Computed values

InGaZnO4 in a low-density amorphous state at 5.53 g/cm³, O vacancy holding one H (charge 0; as H on metal; the missing O was bonded to 1 In, 2 Ga and 1 Zn; nearest metals Ga at 1.8 Å, In at 2.5 Å, Ga at 2.6 Å, Zn at 2.6 Å and Zn at 3.3 Å)
functional: HSE06 on r²SCAN geometries
remark: not checked against measurements; a learned potential made the glass; it may ionize in a larger cell; this form is never the stable one in HSE06
standard deviation of the full EPR spectrum due to In, Ga and H hyperfine splittings: 499.9 mT
overall ESR hyperfine broadening from In, Ga and H nuclei (standard deviation σ, single dominant nucleus excluded): 6.5 mT
effective fraction of the ~170-atom cell over which the spin is delocalised (participation ratio): 0.028